* trigonal H4Mg3O5 [P-3m1], Bi replacing Mg (site 1 of 2), 1-in-12 replacement: GGA-PBEsol net spin moment of the cell 0.938 μB, largest spin moment on one atom 0.711 μB
* Fe3Ni2 [R-3m], (0001) surface, 8.1 Å film: GGA-PBEsol density of states within about 0.2 eV of the Fermi level 1.285 states/eV per atom, spin polarisation near the Fermi level -72.58 %, largest spin moment on one atom 3.000 μB
* trigonal In3Ni2(0001) slab [P-3m1], film 10.5 angstroms in thickness: GGA-PBEsol density of states within about 0.2 eV of the Fermi level 0.451 states/eV per atom
* orthorhombic Al4IrNiPtRu [Pmmm]: r²SCAN density of states within about 0.4 eV of the Fermi level 0.299 states/eV per atom, shear modulus (Hill average) 100.5 GPa, Young's modulus (Hill average) 260.8 GPa, energy of mixing from RuPt2NiAl4 and RuIr2NiAl4 in the Pmmm structure 2.953 meV/atom, Poisson's ratio (Hill average) 0.298, longitudinal speed of sound in a polycrystal 5.805 km/s